{"formula": "Sm3MnAlS7(11-20) slab", "sg": "P6_3", "case": "terminated by half a plane of S over S (out of SmS2), Sm, SmS (out of SmS2), half a plane of S and Sm, from the bulk band edges", "xc": "HSE06 hybrid DFT", "remark": "4f levels left out", "electron affinity [eV]": 3.71}